Within LC-ωPBE-D3(BJ)/SMD//B3LYP-D4, the SiF3-Si(GeH3)3/H2O etch reaction (SiGe cluster model, Si-Si bond breaking, aqueous) (+3 explicit H2O, pure H2O, associative) (remark: this method missed its lab check; the change with temperature is unreliable) is found to have a log10 of the Eyring rate constant per bond (s⁻¹) in pure water at 80 °C of -2.8 and a log10 of the Eyring rate constant per bond (s⁻¹) in pure water at 160 °C of -1.6.
Ta migration by the vacancy mechanism in Nb (space group Im-3m) (path: the lowest for long-range travel, on Nb's site, paired with a vacancy of Nb) was studied in DFT (r2SCAN) (remark: an unconfirmed saddle), where its migration barrier E_m equals 0.56 eV.
Dissolved Be in ZrN (space group Fm-3m) (rich limits set by the pure elements or spontaneous vacancies, ignoring other compounds) was studied in PBEsol on r²SCAN geometries (remark: not checked against measurements), where its equilibrium E_a for interstitial diffusion from the ground-state site, Zr-rich equals 4.14 eV and its equilibrium E_a for interstitial diffusion from the ground-state site, N-rich equals 5.98 eV.
Within RPBE on r²SCAN+rVV10 geometries, a zero-bias junction of FE ZrO2(001) (Pca2_1) with Ti-terminated TiN(111) on both sides (8 cation planes thick, rock-salt TiN strained to fit the film, abrupt single-domain model, polarization counted from cubic fluorite, with 1/2 F added for each outermost cation at its top interface, polarized toward the top interface) (remark: not checked against measurements) is found to have an internal electric field along the film normal (positive along the polarization) of 0.0 MV/cm.
Within G0W0@ωB97X-D3(BJ)//ωB97X-D3(BJ), gaseous HfMeCl3 (name: trichloro(methyl)hafnium) (remark: not checked against measurements) is found to have an E_B of occupied level 7 (numbered from the HOMO, degenerate levels grouped) of 14.5 eV, an E_B of occupied level 8 (numbered from the HOMO, degenerate levels grouped) of 22.2 eV and an E_B of occupied level 9 (numbered from the HOMO, degenerate levels grouped) of 24.8 eV.
Within r²SCAN ΔSCF on HSE06 geometries, a Si atom (bonded to 1 O at 1.67 Å, 2 N at 1.73 to 1.77 Å and 1 Si at 2.36 Å; 1.3 Å from the defect's centre; 1.1 Å into the amorphous Si2N2O from the interface) at an O vacancy (charge 0; 0.5 Å into the amorphous Si2N2O from the interface) in a stack of Si2N2O/Si(001) stack (remark: atoms' shifts narrowly missed their lab check; one small model of the interface; the frozen core made Si's shifts 12% too large in test molecules; includes this model's interface dipole) is found to have a Si 2p binding energy shift with respect to the average in the interior of defect-free silicon of 2.36 eV.
Within r²SCAN molecular dynamics, the recoil ejection of ZnF from the surface of wz-ZnO(10-10) (bare, then O exchanged for 2 F, 0.7/nm²) (Zn at z_top − 1.36 Å (z_top = highest atom), ZnF kicked as one unit along the outward normal with its shared ligands, bonded to the surface via 2 Zn-O, 1 Zn-F and 1 F-Zn, A = 1.34 nm², T = 0 K, 8.314 eV recoil, single trajectory) is found to have a largest force drawing ZnF back toward the surface of 3.76 eV/Å, a Δz(ZnF) at peak force of 0.840 angstrom, a polar ejection angle θ of ZnF at the moment of escape of 14 °, a lateral kinetic energy of ZnF as it clears the surface of 0.04 eV, a rotational and vibrational kinetic energy of ZnF on leaving the surface of 0.29 eV and a slab KE as the ZnF fragment clears the surface of 1.30 eV.
Within DFT-LDA, antipolar orthorhombic (Pbca) HfO2 with Mg on 3.12% of the cation sites and W on 3.12% of the cation sites (stress-free, one quasi-random Hf30MgWO64 cell) (remark: not checked against measurements) is found to have a shortest axis of the pseudocubic unit cell of 4.941 angstrom, a b_pc (a_pc ≤ b_pc ≤ c_pc) of 4.996 angstrom and a long-axis lattice parameter of the pseudocubic cell of 5.167 angstrom.
An In atom (bonded to 6 O at 2.12 to 2.28 Å) (the higher in coupling of 2 such) in amorphous multicomponent oxide with In, Ga and Zn cations in a mole ratio of 4:1:1 (defect-free, melt-quenched sample 6) was studied in LAK on r²SCAN geometries (remark: such values missed their lab check, which had only other elements; a learned potential made the glass), where its QCC C_Q for In-115 equals 169 MHz.
A Hf–F defect pair (Hf_Al–F_O) in theta-Al2O3 (charge -1, spin 1/2, on the O site with 3 Al at a mean 1.83 Å and the Al site with 6 O at a mean 1.93 Å, about C1 symmetry, nucleus: O with 3 Al at 1.79 to 2.03 Å and 1 Hf at 2.19 Å, 2.19 Å from the atom with the most spin) was studied in hybrid DFT (HSE06), where its smallest-magnitude principal value of the ¹⁷O hyperfine tensor equals -9.36 MHz, its ¹⁷O A-tensor eigenvalue of intermediate magnitude equals -9.95 MHz, its ¹⁷O A-tensor eigenvalue of largest magnitude equals -30.0 MHz and its core contribution to the ¹⁷O Fermi contact term equals 4.36 MHz.
Zr(OSiH3)2(OH)-OSiH3 (cluster model of zirconium silicate) undergoing acid hydrolysis of its Zr-O bond by H3O⁺ in water (1 M etchant, +3 explicit H2O, hydrolytic cleavage) was studied in r²SCAN-D4/SMD//B3LYP-D4 (remark: this method missed its lab check; the metal has fewer neighbors than in many solids, so may react far more easily than its film; the metal may hold too few waters; ωB97M-V's barriers on metals are below measured ones; forms with a further bridge, which can be much lower, were left out), where its maximum Gibbs energy rise from the reactants or any minimum to a later transition state at 25 °C equals 50.0 kJ mol⁻¹ and its common logarithm of the transition-state theory (TST) rate per bond per second in 1 molar etchant at 25 °C equals 4.0.
Within HSE06-D3(BJ)//r²SCAN+rVV10 with a ωB97M-V cluster correction, the reaction O-H* + WF6 → O-WF5* + HF (first ligand exchange) on dried amorphous SiO2, with strained, exposed Si and 1.4 free OH per nm² (1.45 nm² cell) (remark: not checked against measurements; may bind too strongly, as part of the slab is held; one patch of a glass that a learned potential made) is found to have a reactant adsorption energy (negative if bound) of -0.55 eV.
Vacancy-mediated Ti diffusion in trigonal V2N (space group P-31m, no. 162) (V-site substitutional–vacancy pair, vacancy also on the V site) was studied in optB86b-vdW on r²SCAN geometries (remark: not checked against measurements; a lower path may be missing; activation energies built on it missed their lab check), where its activation energy for migration within the (001) plane equals 2.54 eV, its upper bound on the migration barrier for three-dimensional diffusion equals 2.54 eV and its peak energy of the highest impurity–vacancy exchange step, measured from the most strongly bound impurity–vacancy pair equals 2.35 eV.
an intermediate of the gas-phase ligand exchange Cu(acac)2 + SiCl4 → Cu(acac)Cl + SiCl3OC(CH3)(CHC(CH3)(O)) (doublet, with both the old and the new bonds; acac: acetylacetonate) was studied in PW6B95-D3(BJ)//ωB97X-D3(BJ) (remark: not checked against measurements), where its ΔH_298 with respect to the isolated reactants equals 23.7 kJ mol⁻¹.
An Os dopant on an In site in bixbyite In2O3 (space group Ia-3, no. 206) (charge +3, spin 1, on the In site with 6 O at a mean 2.19 Å, about C2 symmetry, nucleus: In with 6 O at 2.08 to 2.43 Å, 3.43 Å from the atom with the most spin, mean of 2 alike) was studied in hybrid DFT (HSE06), where its integrated spin magnetization in the atom's Voronoi volume equals 0.004 electrons, its site-projected net spin of s character (PAW sphere) equals 0.002 electrons, its N_p↑ − N_p↓ in the atom's PAW sphere equals 0.002 electrons and its N_d↑ − N_d↓ in the atom's PAW sphere equals 0.001 electrons.
gaseous Co(OAc)3 (name: tris(acetato)cobalt) was studied in ωB97M-V//ωB97X-D3(BJ) (remark: not checked against measurements; far from the other functionals), where its vertical ionisation energy (VIE) equals 9.55 eV and its ionization energy (adiabatic) equals 9.32 eV.